Simulation summary

crystal	symmetry	method	result
BaSrBi2O2Se3	Cm	GGA-PBEsol	polycrystalline transverse sound velocity 1.814 km/s; Debye temperature from elastic constants 205.9 K
LuNa₃I₆	R3, no. 146	r2SCAN meta-GGA	formation energy -1.64 eV atom⁻¹